Computed values

formula, symmetry, system, functional, remark, result
ordered Mg0.5Zn0.5O, "Pmc2_1, no. 26", "Pt_{Mg}, chemically ordered alloy", HSE06, -, minimum Pt–O interatomic distance in charge state +2 1.99 Å; Pt dopant offset from the lattice site at q = +2 0.35 Å; minimum Pt–O interatomic distance in charge state +1 2.06 Å; Pt dopant offset from the lattice site at q = +1 0.04 Å; minimum Pt–O interatomic distance in charge state 0 2.03 Å; Pt dopant offset from the lattice site at q = 0 0.42 Å
Si vacancy near the interface in a HfO2/SiO2/Si(110) stack, -, "0.8 Å into the Si from interface 1, the upper (110) face of Si against SiO2, at a site bonded to 1 O + 3 Si", r2SCAN, one site in one model; one charge is only metastable; includes a wider rearrangement of the stack; the carrier is trapped on other atoms nearby; the same calculation in HSE06 missed its lab check, (0/-1) charge transition level above the Si VBM 1.01 eV; (-1/-2) charge transition level above the Si VBM 1.28 eV
"N2H4* → NH2NH* + H*, Ru(10-15), 1.2 chd nm⁻² precoverage", -, "1.69 nm² cell, chd: 1,3-cyclohexadiene", optB88-vdW//rev-vdW-DF2, the same calculation in rev-vdW-DF2 missed its lab check on clean surfaces' barriers; any barrier to entering the layer is left out, ETS − E(gas-phase reactant) -0.83 eV
clean Ge(100)-p(2×2) with buckled dimers, -, "band of the symmetric N-C stretch of CH3 bonded to N (the higher in wavenumber of 2 such; 3 modes per cell) at the reacting site after the step Hf(NMe2)4 → Hf(NMe2)3* + NMe2*, A_cell = 1.3 nm²", PBEsol, another conformer than in r2SCAN+rVV10; the product may have lower forms, intensity-weighted centroid of the harmonic frequencies 946 cm-1